Computed values

rock-salt PbTe by r2SCAN+rVV10 → calculated smallest direct gap 1.02 eV [measured: smallest direct gap = 0.32 eV (rocksalt, 300 K)]